Q: What does r2SCAN give for CsRbSc2Hf6N10 (Pm)?
A: The mass density is 9.36 g cm⁻³, the decomposition energy (negative if stable) is 43 meV/atom, the cohesive energy is 6.51 eV atom⁻¹ and the DOS at the Fermi level is 0.12 per eV per atom.

Q: What does r2SCAN give for Sr4PtTi3O12 (P4/mmm) (spin-restricted)?
A: The mass density is 6.09 g cm⁻³ and the cohesive energy is 6.06 eV atom⁻¹.

Q: What does r2SCAN give for LaCu6Ti8O24 (Pm-3)?
A: The mass density is 5.30 g cm⁻³, the decomposition energy (negative if stable) is 24 meV/atom, the cohesive energy is 5.93 eV atom⁻¹ and the DOS at the Fermi level is 0.28 per eV per atom.

Task: estimate the r2SCAN result for La3AgSnS7 (P6_3).
Answer: mass density 5.00 g cm⁻³, decomposition energy (negative if stable) -17 meV/atom and cohesive energy 4.97 eV atom⁻¹
Experimentally, La3AgSnS7 (P63) has a density of 5.158 g/cm³ (hexagonal, calculated from lattice parameters).

Task: estimate the r2SCAN+rVV10 result for RbYHf2O6 (P4/mmm).
Answer: mass density 6.29 g cm⁻³, decomposition energy (negative if stable) 151 meV/atom and cohesive energy 6.99 eV atom⁻¹

Task: estimate the r2SCAN+U result for Li3NiFeSc3O8 (P2).
Answer: mass density 4.20 g cm⁻³ and decomposition energy (negative if stable) 35 meV/atom

Task: estimate the r2SCAN+rVV10 result for Cs2Cd3Te4 (Ibam).
Answer: mass density 5.42 g cm⁻³, decomposition energy (negative if stable) -35 meV/atom and cohesive energy 2.60 eV atom⁻¹
In the lab, Cs2Cd3Te4 (phase not stated) shows a density of 5.54 g/cm³.

Q: What does optB86b-vdW give for LiMgN (Pnma)?
A: The mass density is 2.40 g cm⁻³.
Measurements on LiMgN (antifluorite type) find a density of 2.41 g/cm³.